We ran HSE06 hybrid DFT on Ni5LiP [P4/mmm] (+4.5% uniaxial strain along [110]) (remark: doubtful: the cells may be in different spin or electronic states, so their differences needn't come from the stated change) and found that its magnetic moment is 0.2 Bohr magnetons per atom. When Mn$_{12}$Sn$_{5}$ [R32, rhombohedral] (in the unit cell of Mn$_{12}$Ge$_{5}$) is calculated with r2SCAN meta-GGA, the magnetic moment is 1.5 Bohr magnetons per atom. When Cs$_{4}$IrS$_{4}$ [C2/m, monoclinic] (uniaxial [100] strain of +3%, laterally clamped) is calculated with revPBE0 (remark: not the ground state), the magnetic moment is 0.3 Bohr magnetons per atom. When Pt2Ni [P-3m1] is calculated with WC, the magnetic moment is 0.5 Bohr magnetons per atom.